Simulation summary

crystal, symmetry, case, method, remark, result
cubic SbSnV6, No. 200, -, HSEsol+SOC, -, calculated Eg 0.00 eV
tetragonal NbRuZr, No. 107, at the lattice parameters of TaNbRu, PBEsol, without LO-TO splitting, highest phonon wavenumber at q = 0 (without LO–TO splitting) 277 cm⁻¹
tetragonal CN2Ti3, No. 139, -, MS0, -, formation enthalpy -1.54 eV/atom
monoclinic Ge2STe, No. 8, (100) in-plane biaxial strain of +0.5%, B3PW91, -, calculated lowest direct band-gap energy E_dir 1.308 eV
tetragonal AlCuIr2, No. 99, -, PET-MAD-S 1.6 (machine-learned potential), -, formation enthalpy -0.23 eV/atom
cubic perovskite BaMoO3, -, -, PET-OMAD-S (machine-learned potential), -, lowest Γ-point phonon frequency excluding acoustic modes (imaginary reported as negative) 138.5 cm⁻¹
Ba2CdS3, Immm, -, GLLB-SC, doubtful, mh* (harmonic average over directions) 0.933 m₀
tetragonal B2GaN2P, No. 119, -, AM05, -, calculated lowest direct band-gap energy E_dir 0.860 eV
NaLiZrSe3, C2/m, -, r²SCAN, -, static dielectric constant 29.4
ZrMo2B2, I4/mmm, -, HSE06, doubtful: it includes the strain energy of another functional's geometry, formation enthalpy -0.48 eV/atom
hexagonal Be5Ti, No. 191, -, PBEsol, -, density of states N(E) averaged over approximately EF ± 0.2 eV 0.321 states/eV per atom; arithmetic mean of the Voigt and Reuss shear moduli 136.9 GPa; Hill Young's modulus EH 303.9 GPa; elastic modulus C11 289.2 GPa; elastic modulus C12 64.17 GPa; elastic modulus C13 39.85 GPa
orthorhombic Pt2Ru, No. 63, -, PBEsol, -, λe-ph 0.613; mean free path le of conduction electrons at 300 K 3.022 nm